Calculated properties

α-cristobalite SiO2(101) terminated by 4.9 non-geminal single silanol groups per nm², reaction O-Mn(C5H5)* + H2 → O-MnH* + CpH (co-reactant's ligand exchange; following O-H* + MnCp2 → O-Mn(C5H5)* + CpH; the grafted Mn is bonded to one O and one OH of the surface), 1.63 nm² cell by r2SCAN+rVV10 (remark: a second program differs on some of this step's energies; the reference surface isn't in its lowest form; the reference surface relaxed to a lower form) → ZPE contribution to the overall reaction energy, with reactants and products both at infinite separation 0.15 eV
amorphous SiOₓ with x = 1.5 (modelled as Si44O66), reaction Si-O + H2 → Si-H + H-O of one molecule with one Si-O bond, at the bond with the lowest transition state found by PBE0-D3(BJ) on r2SCAN+rVV10 geometries (remark: barely checked against measurements; the glass is a bond-switching model; probably about 0.2 eV too low, to judge by coupled cluster on molecules) → reaction barrier measured from the molecule's most stable state beside the bond 1.94 eV
interstitial W in amorphous HfO2, charge +5, mean over cells by DFT (r2SCAN) (remark: a learned potential made the glass; a saddle is unconfirmed) → Bader charge of W at the transition state of migration 2.64 e, N↑ − N↓ at the saddle point of migration 1 Bohr magnetons, d_min(W–X), X = any atom, migration saddle point 1.81 Å, host strain energy at the saddle point of the hop 16.70 eV
bixbyite In2O3 (space group Ia-3), Zn on In's site next to a vacancy of In, on the In site with 6 O neighbours at a mean 2.18 Å and the In site with 6 O neighbours at a mean 2.19 Å, net spin 3 μB at charge +1 and 2 μB at charge 0 by DFT (r2SCAN) (remark: the same atoms are lower as another defect; the spin is unsure; such values missed their lab check) → photoluminescence linewidth at 0 K for recombination of a conduction-band electron with the defect in charge state +1 0.32 eV
Si3≡Si• dangling bond near the HfO2/Si(001) interface, 0.7 Å into the Si from interface 2, the lower (001) face of Si against HfO2, total charge 0, reaction: Si• + H2O → Si-OH + H by hybrid DFT (HSE06) (remark: one path at one site in one model; the bonds that change differ from those named; the released atom ends up bonded, not free; only one step of a longer route, starting from an intermediate; not checked against measurements) → backward barrier 1.71 eV
bare cubic zinc-blende ZnS(110), etch step CCl4(g) → CCl3 (near the surface, with no covalent bond to it) + Cl (on 1 Zn), where the CCl3 is held as a cation (CCl4 breaking its C-Cl bond), 1.22 nm² cell by HSE06-D3(BJ)//r2SCAN+rVV10 (remark: not checked against measurements; the saddle may be that of another motion) → reaction barrier with respect to the adsorbed reactant 1.27 eV, transition-state energy relative to the separated reactants 0.69 eV, barrier height for the reverse reaction 0.08 eV, overall barrier height, max(E_j − E_i) for state j after state i 1.27 eV
addition reaction WOCl4 + HCOOH → W(HCOO)(OH)Cl4 in the gas phase by transition-state theory with Eckart tunneling on ωB97M-V//ωB97X-D3(BJ) (remark: not checked against measurements; may be far slower at low pressure) → log10 of the bimolecular rate constant in cm³/(molecule·s) at 100 °C (high-pressure limit) -22.0, log10 of the bimolecular rate constant in cm³/(molecule·s) at 200 °C (high-pressure limit) -20.4, log10 of the bimolecular rate constant in cm³/(molecule·s) at 300 °C (high-pressure limit) -19.2, log10 of the bimolecular rate constant in cm³/(molecule·s) at 400 °C (high-pressure limit) -18.4
reaction Ni(acac)2* → Ni(acac)* + acac* on Ni/Si-terminated NiSi(111) precovered with 2.6 Si per nm², 1.54 nm² cell, acac: acetylacetonate by harmonic transition-state theory on optB88-vdW//rev-vdW-DF2 (remark: the same calculation in rev-vdW-DF2 missed its lab check on clean surfaces' barriers; DFT didn't follow the whole path; may be too fast, as any rise to the separated fragments isn't counted) → log10 of the forward rate constant in s⁻¹ at 200 °C 11.9, log10 of the forward rate constant in s⁻¹ at 300 °C 12.0, log10 of the forward rate constant in s⁻¹ at 400 °C 12.1, log10 γ at 300 °C, γ = reaction probability per gas-surface collision 0.0